α-cristobalite SiO₂(101) slab with single (Q3) silanols at a coverage of 4.9 nm⁻², C atom (in C5H14OSbSiTe; bonded to 3 H and Si; one of 3 alike) of the adsorbed product of the step O-Sb(OEt)2* + Te(SiMe3)2 → O-Sb(OEt)(Te(SiMe3))* + SiMe3(OEt) (earlier: Sb(OEt)3 binds at O-H and loses OEt as EtOH), coverage 0.61 per nm² / r2SCAN ΔSCF on r2SCAN+rVV10 geometries (remark: not checked against measurements; the product may have lower forms) / initial-state part of the C 1s shift (relative to C bonded to 3 H and Si in gaseous Te(SiMe3)2) 0.49 eV
Mo(110) with no preadsorbed species, band of the wag of H bonded to Mo and Si (one mode per cell) at the reacting site before the step SiH2* → SiH* + H* (earlier: SiH4 dissociates at its bond to H, then the fragment gives H to the face), 1.1 nm² cell / r2SCAN+rVV10 (remark: not checked against measurements) / surface-normal component of the infrared intensity per cell 0.0 km/mol
adsorbed CH₂CHNCH₂ on Al-terminated Ni₂Al₃(101̄1) / detailed balance with unit sticking on optB88-vdW//rev-vdW-DF2 (remark: the same calculation in rev-vdW-DF2 missed its lab check on binding energies) / log10 of the desorption rate constant in s⁻¹ at 200 °C -15.5 / log10 of the desorption rate constant in s⁻¹ at 300 °C -9.6 / log10 of the desorption rate constant in s⁻¹ at 400 °C -5.4
one adsorbed Al atom on a (111)-oriented Pt substrate compressed by 3% along both in-plane directions / r2SCAN+rVV10 (remark: probably depends on the cell's size) / nearest Pt neighbor distance at the minimum-energy binding site 2.39 Å / adatom height at the lowest-energy site, relative to the outermost atom of the clean surface 1.94 Å / Bader charge q in the most favorable site 1.49 e / adatom local spin magnetic moment, magnitude, by Hirshfeld analysis at the energetically most favourable site 0.00 μB
H-covered Ge(001)-2×1, with its top layer of Si, band of the scissor of SiH2 bonded to two Ge (2 modes per cell) at the reacting site before the step H* + H* → H2(g) (with both atoms from the first of two neighbouring top atoms that aren't dimerised (SiH-H and SiH-H); each site atom also has an outer H), 2.6 nm² cell / r2SCAN+rVV10 (remark: not checked against measurements) / surface-normal component of the infrared intensity per cell 32 km/mol
titanium aluminide (TiAl) (space group P4/mmm), (110) cleavage, L10 structure / r2SCAN (remark: this method missed its lab check; r2SCAN probably overstates the clean faces' magnetism; leaves out plastic flow and lattice trapping) / Griffith fracture toughness K_Ic (min. over crack front orientations) 0.84 MPa m^0.5 / ideally brittle (Griffith) mode I toughness, maximised over crack front orientation 0.94 MPa m^0.5
HfZrO4 (space group Pc), W on Hf's site next to a vacancy of Hf, polar orthorhombic phase, Hf and Zr in alternate (001) planes, charge -3, spin 1/2, about C1 symmetry, nucleus: Zr with 7 O at 2.03 to 2.26 Å, 3.42 Å from the atom with the most spin / HSE06 (remark: not checked against measurements; the sign means little, as η is near 1) / CQ(⁹¹Zr) -22.6 MHz / asymmetry parameter of the electric-field-gradient (EFG) tensor 0.98
a-InGaZnO (In:Ga:Zn = 2:3:1), Zn atom (neighbours O at 1.88, 1.92, 1.96 and 2.13 Å; nearest metal In at 3.03 Å), defect-free, quenched sample 4 / HSE06 ΔSCF on r2SCAN geometries (remark: not checked against measurements; a learned potential made the glass) / ΔEB(Zn 2p) with respect to the pristine-film Zn average 0.12 eV
reaction of HF with Zr(OH)₃–OZr(OH)₃ (model compound for ZrO₂) that cleaves the Zr–O linkage in aqueous solution, 6 further explicit waters, etchant at 1 mol/L, a path on which the metal first binds the new group / ωB97M-V/SMD//B3LYP-D4 (remark: this method missed its lab check; the vibrations don't confirm a saddle; the metal has fewer neighbors than in many solids, so may react far more easily than its film; the metal may hold too few waters; ωB97M-V's barriers on metals are below measured ones; forms with a further bridge, which can be much lower, were left out) / gas-phase electronic contribution to ΔG‡ at 25 °C 47.0 kJ mol⁻¹ / implicit solvation contribution to the free energy barrier at 25 °C 1.3 kJ mol⁻¹ / ΔZPVE term in ΔG‡ (25 °C) -2.0 kJ mol⁻¹ / thermal enthalpy contribution to ΔG‡ at 25 °C -1.4 kJ mol⁻¹ / -TΔS term in the Gibbs free energy barrier at 25 °C 1.5 kJ mol⁻¹
rocksalt CaO with 1 Ca replaced by Be in a supercell of 16 formula units, stress-free, space group R3m, pseudocubic axes a ≤ b ≤ c / PBEsol on r2SCAN+rVV10 geometries (remark: not checked against measurements) / average Born effective charge of O along the a axis -2.31 e / average Born effective charge of O along the b axis -2.31 e / mean oxygen Born dynamical charge along c -2.31 e
OsAl (space group Pm3̄m), free-standing (111) nanofilm (thickness 1.82 nm), 21 atomic layers, both faces Al-terminated / r2SCAN / N(EF) 0.744 states/(eV atom)
hafnium disulfide (HfS₂) (space group P3̄m1), 1T polytype, in shear on (0001) along [1-100], other stresses relaxed / rev-vdW-DF2 (remark: the indices depend on the axes' setting, which may be turned 180° about c from the usual one) / shear component of the Cauchy stress at an imposed shear strain of 1.4% 0.14 GPa / shear component of the Cauchy stress at an imposed shear strain of 3.5% 0.30 GPa / shear component of the Cauchy stress at an imposed shear strain of 7% 0.46 GPa / shear component of the Cauchy stress at an imposed shear strain of 8.8% 0.48 GPa / shear component of the Cauchy stress at an imposed shear strain of 10.5% 0.48 GPa / shear component of the Cauchy stress at an imposed shear strain of 14% 0.39 GPa
(110)-oriented NiF₂ surface, reaction Ni* + 2 F* + HNMe2(g) → Ni vacancy + NiF(NMe2)(g) + HF(g) at a top Ni atom (originally bonded to 5 F), 1.20 nm² cell / rev-vdW-DF2//r2SCAN+rVV10 (remark: r2SCAN+rVV10 missed its lab check on which materials etch) / overall reaction energy, normalized per atom removed 4.06 eV
Ga vacancy near the Si₃N₄ interface on both polar faces of Al₀.₂₅Ga₀.₇₅N, 0.7 Å into the Al0.25Ga0.75N from interface 1, the metal face, (0001), of Al0.25Ga0.75N against Si3N4, at a site bonded to 4 N / HSE06 (remark: one site in one model; this method missed its lab check) / Fermi contact coupling of 14N at the atom carrying the most spin, charge state +4 28.9 MHz
unsupported (111) nanosheet comprising 6 cationic layers of orthorhombic Pca21-Hf₀.₅Zr₀.₅O₂, polar axis c, Hf and Zr in alternate planes, 1×2 cell, with 2 × (OH⁻ added on the positive face and H⁺ added on the negative face), doped with 1 Si for Hf per 91 Å² cell, dopants in the outermost cation layer at the polarization's positive face / PBEsol on r2SCAN+rVV10 geometries (remark: not checked against measurements; includes a lasting rearrangement of the host; sensitive to the arrangement of H) / doping-induced change in the vacuum level difference (positive polar surface minus negative polar surface) -0.07 eV
SiH₂I₂ adsorbate on RuSi(110) in the CsCl structure, terminated by both Ru and Si, carrying 12.3 preadsorbed O per nm², 0.97 nm² cell / RPBE//rev-vdW-DF2 (remark: the same calculation in rev-vdW-DF2 missed its lab check on clean surfaces; the surface itself rearranges; the layer rearranges into a lower form than its reference; it may split as it lands; the search may have missed a lower arrangement of the layer; may include a further rebuilding of the surface) / adsorption energy ΔE_ads (exothermic negative) 0.34 eV
amorphous Al₂O₃ bearing 7.2 OH groups per square nanometer, C atom (in a molecule with no bond to the surface; bonded to 2 H and 2 C; one of 2 alike) of intact adsorbed tricarbonyl(1,3-cyclohexadiene)ruthenium, coverage 0.90 per nm² / PBEsol ΔSCF on r2SCAN+rVV10 geometries (remark: its lab check passed, but had no case like this; one small patch, and a learned potential made the glass; the surface is metastable, as it has a lower form) / BE(C 1s) relative to E_vac of the surface prior to adsorption (single-line experimental calibration) 289.95 eV
gaseous LiCp, name: (cyclopentadienyl)lithium / G0W0@ωB97X-D3(BJ)//ωB97X-D3(BJ) (remark: not checked against measurements) / vertical ionization energy from occupied level 2 (counted from the HOMO, degenerate levels as one) 12.4 eV / vertical ionization energy from occupied level 3 (counted from the HOMO, degenerate levels as one) 12.4 eV / vertical ionization energy from occupied level 4 (counted from the HOMO, degenerate levels as one) 13.1 eV / vertical ionization energy from occupied level 5 (counted from the HOMO, degenerate levels as one) 16.9 eV / vertical ionization energy from occupied level 6 (counted from the HOMO, degenerate levels as one) 17.3 eV / vertical ionization energy from occupied level 7 (counted from the HOMO, degenerate levels as one) 21.7 eV
antipolar orthorhombic HfO₂ (Pbca) with 3.12% N substitution on the anion sublattice and 1.56% compensating vacancies on the O sublattice, clamped to the polar phase's (111) plane at 0% biaxial strain, in its own lowest orientation, Hf32O61N2 cell / PBEsol (remark: not checked against measurements) / relative energy (polar Pca2_1 film = 0) -13.5 meV per formula unit
isolated Ag adatom at the A-type step (square microfacet) of Hf(0001) / PBEsol / step attachment energy at the ascending step edge, relative to the terrace (negative if bound to the step) -0.386 eV
second transition state in the aqueous oxidation of the Si-Si bond of SiH(OH)-SiH2 in the ring SiH(OH)(SiH2)5 (a cluster model of amorphous silicon) by H2O2, 3 further explicit waters, etchant at 1 mol/L, multistep oxidation; at this point: Si-O forms, Si-Si breaks, O-O breaks and 2 H transfers / B3LYP-D4/C-PCM / distance between the central Si and the leaving Si 2.468 Å / imag. freq. (abs. value) 267 1/cm
hydroxylated m-HfO₂(1̄11) surface (OH coverage: 2.3 nm⁻² terminal, 2.3 nm⁻² bridging), band of the Hf-O stretch of O bonded to three Hf and Mo (mixed with the Hf-O stretch of O bonded to Hf and Mo; Mo-O stretch of O bonded to three Hf and Mo; one mode per cell) at the reacting site before the step O-H* + O-MoO2Cl* → (O)2MoO2* + HCl (earlier: MoO2Cl2 binds at O-H and loses Cl as HCl), 1.3 nm² cell / r2SCAN+rVV10 (remark: other bonds also changed, which the equation doesn't show; less sure, as it couples to atoms that were held) / participation of the named motion in the band 36 %
chlorotrimethylsilane on the clean Ni(100) surface, coverage 1.04 per nm², intact / r2SCAN+rVV10 (remark: at best metastable, as a reacted form is lower in r2SCAN+rVV10) / shortest Cl_ads–Ni_surf bond distance 2.32 Å / largest change in Si-Cl bond length on adsorption 0.066 Å / largest change in Si-C bond length on adsorption -0.010 Å
the aqueous oxidation of the Ge-Si bond of Ge(OH)2F-SiH3 (a cluster model of SiGe) by HO2⁻, 3 further explicit waters, etchant at 1 mol/L, multistep oxidation / PBE0-D3(BJ)/SMD//B3LYP-D4 (remark: this method missed its lab check; another path, with a much lower barrier, may be taken instead; ωB97M-V's barriers for Ge and SiGe are far above those from measured etch rates) / Gibbs free energy of activation ΔG‡ at 25 °C for the greatest climb from the reactants or any previously reached minimum 35.1 kJ mol⁻¹ / lg(k/s⁻¹) per bond from Eyring theory at 25 °C and c(etchant) = 1 mol/L 6.6
niobium disilicide (NbSi₂) (space group P6₂22), unsupported Ø 1.01 nm nanowire with [0001] axial orientation, made, 36 atoms per repeat, as Nb12Si24 / r2SCAN (remark: not checked against measurements; partly reconstructed from the ideal cut; magnetic here, unlike the bulk, perhaps spuriously) / energy per atom relative to the bulk crystal at 0 K 0.777 eV per atom / energy relative to bulk, normalised to the nominal surface area (T = 0 K) 2.15 J/m²
gaseous thd, name: the neutral radical of the 2,2,6,6-tetramethyl-3,5-heptanedionato ligand / binary-encounter-Bethe (BEB) theory on G0W0 levels//ωB97X-D3(BJ) (remark: not checked against measurements) / peak position of the electron-impact ionization cross section 78 eV
tetragonal P42/nmc Hf₀.₅Zr₀.₅O₂ with Zn substituting 3.12% of the cation sites and charge-compensating vacancies on 1.56% of the O sites, clamped to the polar phase's (001) plane at +2% biaxial strain, in its own lowest orientation, one quasi-random Zr16Hf15ZnO63 cell / HSE06 on r2SCAN+rVV10 geometries (remark: the same calculation in r2SCAN+rVV10 missed its lab check; the tetragonal cell is distorted, and is tetragonal only on average) / relative energy (polar Pca2_1 film = 0) 35.1 meV per formula unit
Ru(0001) with no preadsorbed species, band of the skeletal bend at Ru bonded to C and 9 Ru (mixed with the skeletal bend at CH2 bonded to C and three Ru; antisymmetric Ru-C stretch of CH2 bonded to C and three Ru; one mode per cell) at the reacting site after the step ZnEt2 → ZnEt* + Et*, 1.0 nm² cell / rev-vdW-DF2 (remark: such values missed their lab check in r2SCAN+rVV10; the product may have lower forms) / vibrational frequency in the harmonic approximation 312 1/cm
amorphous Ga-Zn mixed oxide with a molar Ga-to-Zn ratio of 1:1, O atom (bonded to 1 Ga and 3 Zn; to 1 Ga and 2 Zn without the defect; 3.16 Å from the defect) at interstitial H (charge -1; as H on metal; nearest metals Zn at 1.6 Å, Zn at 1.6 Å, Ga at 2.7 Å, Ga at 3.0 Å and Ga at 3.4 Å) / r2SCAN (remark: not checked against measurements; a learned potential made the glass; usually not the lowest form at this charge; includes a lasting rearrangement of the glass; without the cell's charged background, about 0.2 eV higher per unit of positive charge; with the core hole its sign may differ) / ΔEB(O 1s, initial state) with respect to the pristine-film O average -0.06 eV / O 1s binding energy shift without final-state effects, relative to the same atom in the absence of the defect 0.18 eV
reaction Rh(acac)(CO)2* → Rh(CH3C(O)CHC(CH2)O)(CO)2* + H* on Rh(211) precovered with 11.2 H per nm², 1.78 nm² cell, acac: acetylacetonate / optB88-vdW//rev-vdW-DF2 (remark: the same calculation in rev-vdW-DF2 missed its lab check on clean surfaces' barriers; the barrier may be too high, as the path starts above the reactants' lowest state) / reaction barrier measured from the adsorbed reactant 0.94 eV / ETS relative to the gas-phase reactant -1.91 eV / transition-state destabilization relative to the clean surface, both energies referenced to the gas (positive = less stable) 1.49 eV
TaI₅ + (CH₃)₃CNH₂ → Ta((CH₃)₃CNH)I4 + HI (protonolysis, gas phase) / ωB97X-D3(BJ) / molar reaction entropy ΔrS at T = 298 K and p = 1 bar -21.0 J/(mol K) / ΔZPE of reaction -15.2 kJ mol⁻¹
β-Si₃N₄(0001) slab terminated by 6.0 NH₂ and 6.0 NH per square nanometer of surface, surface N atom (bonded to H and Si, and to B of the adsorbate; donating an H bond to N; level with the adsorbate-free surface's top heavy atom) beside the adsorbed product of the step N-BCl2* + N2H4 → N-BCl(NHNH2)* + HCl (earlier: BCl3 binds at N-H and loses Cl as HCl), coverage 0.67 per nm² / r2SCAN+rVV10 (remark: the product may have lower forms) / d(N–H) 1.02 Å / d(N–Si) 1.73 Å / surface–adsorbate N–B bond length 1.41 Å / d(H···N) of the donated H-bond 1.92 Å